With RPBE-D3//r²SCAN+rVV10, we obtain for 2,2,6,6-tetramethyl-3,5-heptanedione (enol) adsorbed on hydroxylated monoclinic ZrO2(-111), with 4.5 bridging OH per nm² (coverage 0.56 per nm², intact) (remark: not checked against measurements; at best metastable, as a reacted form is lower in r2SCAN+rVV10) an adsorption energy (negative if bound) of -1.05 eV.
Calculations on MoO2(NH)Cl* → MoO2(HCl)N* on the Mo/N-terminated β-Mo2N(001) surface with rev-vdW-DF2 (remark: this method puts whole depositions too far uphill; the program warned about an electronic state) yield a reaction energy (each species adsorbed separately) of 2.27 eV.
Calculations on Sn on Si's site next to a vacancy of Si in diamond cubic Si (space group Fd-3m) (charge -1, spin 1/2, about C2h symmetry, nucleus: Si with 4 Si at 2.35 to 2.36 Å, 3.89 Å from the atom with the most spin, mean of 4 alike) with HSE (remark: sensitive to the k-mesh) yield a net spin on the atom (in its Voronoi cell) of 0.016 electrons, a net s spin on the atom (in its PAW sphere) of 0.001 electrons and a net p spin on the atom (in its PAW sphere) of 0.006 electrons.
With r²SCAN+rVV10, we obtain for NH3/SiO2 (single molecule on a pristine free-standing hexagonal bilayer) (in its well within the opening) a longest N-H bond length in the molecule of 1.019 Å, a widening of the opening (mean in-plane move of the nearest atoms away from the guest) of 0.02 Å, a largest displacement of an atom of the sheet of 0.13 Å and a net spin moment of 0.00 μB.
With rev-vdW-DF2, we obtain for MoOCl3 adsorbed on tetragonal MoSi2(110) with mixed Mo/Si termination a zero-point energy change on adsorption of 0.03 eV, a net Bader charge on the adsorbate of -1.36 e, a work function change on adsorption (one adsorbate per 1.25 nm²) of 0.51 eV and a highest harmonic wavenumber of the adsorbate of 682 cm-1.
With r²SCAN+rVV10, we obtain for a ferroelectric Pca2_1 Hf0.5Zr0.5O2(001) film sandwiched between Ti-terminated TiN(111) electrodes under short-circuit conditions (8-cation-layer single-domain film, chemically ordered alloy, rock-salt TiN electrodes strained to match it, abrupt interfaces, polarization relative to cubic fluorite, N-enriched top interface (1/2 atom added per outermost cation), polarized toward the bottom electrode) (remark: not checked against measurements; the film became distorted at an interface) an out-of-plane polarization in the film's middle as a share of the bulk's of 85 %.
Calculations on a Ga atom (bonded to 4 O; 3.11 Å from the defect) at interstitial H (charge +1; as a hydroxyl; nearest metals In at 2.7 Å, In at 2.8 Å, In at 2.9 Å, In at 2.9 Å and In at 3.0 Å) in a-InGaZnO (In:Ga:Zn = 2:3:1) with LAK on r²SCAN geometries (remark: such values missed their lab check; a learned potential made the glass; the sign means little, as η is near 1) yield a quadrupole coupling C_Q of ⁷¹Ga of -10.8 MHz.
With CCSD(T)//ωB97X-D3(BJ), we obtain for the gas-phase dissociation ZnH(OtBu) → ZnH + OtBu (remark: not checked against measurements) a bond dissociation energy at 0 K of 4.11 eV.
With RPBE ΔSCF on r²SCAN+rVV10 geometries, we obtain for a C atom (in C4H10AlO; bonded to 3 H and C; one of 2 alike) of reacted AlMe2(OiPr) (split into C4H10AlO (on Rh) and CH3 (on Rh)) on uncovered (111) face of rhodium (surface coverage 1.01 nm⁻²) (remark: its lab check passed, but had no case like this; other products may be lower) a core-level C 1s binding energy (from the Fermi level, calibrated to one measured line) of 284.31 eV.
With r²SCAN on r²SCAN+rVV10 geometries, we obtain for a Se atom (bonded to 2 H) of gaseous hydrogen selenide (H2Se) (free molecule) a Bader charge of Se (ground state) of 0.14 e and a Bader charge of Se (with the core hole, counting its charge) of 0.35 e.
With PBE0-D3(BJ), we obtain for the gas-phase reaction BMe2(NHtBu) → BMe2(NH2) + Me2C=CH2 (remark: not checked against measurements) an activation enthalpy at 298 K (one step) of 323.4 kJ/mol and an activation entropy at 298 K and 1 bar (one step) of 14 J/(mol K).
Calculations on polar orthorhombic (Pca21) Hf0.5Zr0.5O2 ((011) thin film under -2% epitaxial strain, equal biaxial, one Hf16Zr16O64 SQS supercell, single-domain, Cartesian 1 along the longest lattice vector of the polar cell, 3 along +P with fluorite as the zero of polarization) with r²SCAN (remark: not checked against measurements) yield a piezoelectric constant d33,f of a clamped film (along its normal) of -0.78 pm/V.
Calculations on an O atom (bonded to 1 H at 0.99 Å, 1 Ga at 2.08 Å, 1 In at 2.27 Å and 1 Hf at 2.33 Å; bonded to the added H; 2.0 Å into the amorphous In3GaZn2O8 from the interface) at N on O's site with added H (charge +3; spin moment 1 μB; 1.8 Å into the amorphous In3GaZn2O8 from the interface) in a stack of amorphous HfO2/amorphous In3GaZn2O8 heterostructure with HSE (remark: one small model of the interface; includes a wider rearrangement of the stack; atoms move off their sites; a lower structure may be missing) yield an intrinsic-atomic-orbital (IAO) charge of O (ground state) of -0.74 e.
Calculations on a Zn atom (bonded to 3 O at 1.87 to 1.91 Å) in low-density amorphous InGaZnO4 (4.75 g/cm³) (quenched structure 2, no defects) with HSE06 on r²SCAN geometries (remark: such values missed their lab check; a learned potential made the glass) yield a quadrupole coupling C_Q of ⁶⁷Zn of 56.0 MHz.
With RPBE//rev-vdW-DF2, we obtain for the reaction of adsorbed cyclo[C(CHC)CH(O)CHCHCHCH] with adsorbed O to adsorbed cyclo[C(CHC)CH(O)CCHCHCH] and OH on Ru(10-15) an activation barrier from the separately adsorbed reactants of 2.24 eV.
Calculations on an O atom (bonded to 3 Hf at 2.03 to 2.24 Å; 1.8 Å from the defect's centre; 2.5 Å into the amorphous HfO2 from the interface) at an O vacancy (charge +1; spin moment 1 μB; 4.1 Å into the amorphous HfO2 from the interface) in a stack of amorphous HfO2/amorphous Al2O3 heterostructure with r²SCAN ΔSCF on HSE06 geometries (remark: atoms' shifts narrowly missed their lab check; one small model of the interface; the mean of any spin-split line; includes a wider rearrangement of the stack) yield a core-level O 1s binding-energy shift (relative to the same atom without the defect) of 0.38 eV.
With r²SCAN+rVV10, we obtain for one B atom on pristine 2D SiO2 (freestanding hexagonal bilayer) (at the penetration transition state) a harmonic wavenumber of the guest with the sheet held still (highest mode) of 218 cm-1, a harmonic wavenumber of the guest with the sheet held still (2nd highest mode) of 198 cm-1 and a harmonic wavenumber of the guest with the sheet held still (3rd highest mode, negative if imaginary) of -146 cm-1.
With ωB97M-V/C-PCM//B3LYP-D4, we obtain for the aqueous cleavage of the Si-O bond of Si(OH)3-OSiH3 (a cluster model of SiO2) by water (helped by F⁻) (3 further explicit waters, etchant at 1 mol/L, associative path) (remark: this method missed its lab check; the change with temperature is unreliable) a log10 of the Eyring rate per bond in s⁻¹ (80 °C, 1 mol/L of etchant) of 1.3.
Calculations on the O_i defect in zinc-blende gallium antimonide (space group F-43m, #216) (chemical potentials referenced to the elemental phases) with HSE (remark: an unsure finite-size correction; a lower state may be missing; not checked against measurements) yield a formation energy with Fermi level in mid gap of -0.88 eV, a most stable charge with Fermi level in mid gap of 0.00 e and a formation energy with Fermi level at valence band top (charge 0) of -0.88 eV.
Calculations on defective monoclinic HfO2 (P21/c) containing non-charge-compensated O vacancies, 1.56% of O sites (in its most stable orientation for a coherent match to the (001) plane of the polar polymorph under +2% biaxial strain, Hf32O63 supercell) with r²SCAN+rVV10 (remark: not checked against measurements) yield a shortest edge of the pseudocubic cell of 5.113 Å, a middle edge of the pseudocubic cell of 5.117 Å and a longest edge of the pseudocubic cell of 5.334 Å.
Calculations on the gas-phase reaction SiMe2(OMe)2 + HF → SiMeF(OMe)2 + CH4 with PBE0-D3(BJ) (remark: not checked against measurements; the barrier from the reactants' complex may be much higher) yield an activation enthalpy at 298 K (one step, from separated reactants) of 122.5 kJ/mol and an activation entropy at 298 K and 1 bar (one step, from separated reactants) of -155 J/(mol K).
With ωB97M-V//ωB97X-D3(BJ), we obtain for the gas-phase dissociative electron attachment e⁻ + Te(NMe2) → Te⁻ + NMe2 (remark: not checked against measurements) a thermochemical threshold energy at 0 K of -0.07 eV.
With rev-vdW-DF2, we obtain for MoF6 adsorbed on bare W(110) (coverage 0.88 per nm², reacted: split into MoF4 (on W) and 2 × F (on W), 2 Mo-F bonds opened) (remark: the same calculation in r2SCAN+rVV10 missed its lab check; other products may be lower) a reactive adsorption energy from the gas (negative if exothermic) of -5.16 eV.
With r²SCAN+rVV10 with PBEsol's Born charges and ε∞, we obtain for a (001) superlattice of rutile TiO2 and GeO2 (1 and 1 cation planes in turn, stress-free, space group Cmmm, the ideal rutile cell's axes a ≤ b, single domain at 0 K and fixed strain) (remark: this method missed its lab check; undoped rutile TiO2 comes out much too soft) a mean static permittivity of 52.5, a static permittivity normal to the layers of 99.8, a static permittivity along a of 28.8, a static permittivity along b of 28.8 and a static permittivity along c of 99.8.
Calculations on the gas-phase reaction AlEt → Al + Et with ωB97M(2)//PBE0-D3(BJ) (remark: not checked against measurements) yield a bond dissociation enthalpy at 298 K of 276.8 kJ/mol.
Calculations on the electron-impact fragmentation of AlClI gas into the cation AlI⁺ and the atomic anion Cl⁻ with r²SCAN-D4//ωB97X-D3(BJ) (remark: not checked against measurements) yield a thermochemical threshold energy at 0 K of 8.33 eV.
With HSE, we obtain for the Ti_i defect in alpha-gallium oxide (space group R-3c, #167) (remark: a lower state may be missing; the guest may have taken a host atom's site; less sure for a partly filled d or f shell; a charge may not be stable; the host's gap may be too narrow; this method missed its lab check) a transition level above valence band (+4/+3) of 3.48 eV and a transition level below conduction band (+4/+3) of 1.15 eV.
With r²SCAN, we obtain for substitutional N on the O site in amorphous In-Ga-O (In:Ga = 1:5) (at an O site with original Ga–O bond lengths of 1.85, 1.90 and 1.91 Å, EF at the CBM, referenced to ½N2 and ½O2) (remark: a learned potential made the glass; not checked against measurements, and a related check on crystals missed; a single hole may be bound too weakly; one site in one model) a formation energy (charge 0) of 4.32 eV.
With DD-PBE0 on HSE06 geometries, we obtain for Cl on O's site next to a vacancy of O in alpha-Al2O3 (space group R-3c) (charge 0, spin 1/2, about C1 symmetry, nucleus: Al with 2 O at 1.85 to 1.93 Å and 1 Cl at 2.27 Å, with the most spin) (remark: the isotropic part lacks core polarization) an isotropic ²⁷Al hyperfine coupling a of 20.6 MHz and an axial ²⁷Al hyperfine coupling b (A∥ = a + 2b) of 43.3 MHz.
Calculations on the Cl-doped Σ27(115)[1-10] STGB in fcc Cu (solute concentration at the boundary of 1 atom/1.00 nm²) with RPBE (remark: only its sign in r2SCAN was checked against measurements) yield a Rice-Wang change in the work of separation per solute atom (negative if embrittling) (solute left where the cleavage finds it) of -2.76 eV.
With r²SCAN+rVV10, we obtain for CO on 2×1-reconstructed Si0.5Ge0.5(100) with both atoms of each dimer capped by one H (molecular adsorbate, areal density 0.82 nm⁻²) (remark: one random arrangement of the alloy; at best metastable, as a reacted form is lower in r2SCAN+rVV10) a deformation energy of the surface of 0.00 eV, a deformation energy of the adsorbate of 0.00 eV, an interaction energy of the deformed adsorbate and surface of -0.16 eV, a nonlocal dispersion term of the adsorption energy of -0.11 eV, a zero-point energy change on adsorption of 0.02 eV and a highest harmonic wavenumber of the adsorbate of 2180 cm-1.
Calculations on isolated K atom on substrate-free 1H-MoSe2 single layer with a through-thickness Se divacancy, one Se atom missing from each face at the same lateral site with r²SCAN+rVV10 (remark: this method missed its lab check; the highest hop lies on one face, not in the crossing) yield an energy relative to the free atom (at the transition state for passing through) of 2.14 eV, an energy relative to bulk K (at the transition state for passing through) of 3.06 eV and an energy relative to an adatom on the pristine sheet (at the transition state for passing through) of 3.75 eV.